the aqueous cleavage of the Si-O bond of Si(OH)2F-OSiH3 (a cluster model of SiO2) by HF, 3 further explicit waters, etchant at 1 mol/L, associative path by PBE0-D3(BJ)/SMD//B3LYP-D4 (remark: this method missed its lab check; the change with temperature is unreliable) → log10 of the Eyring rate constant per bond (s⁻¹) at 80 °C and 1 M etchant 4.7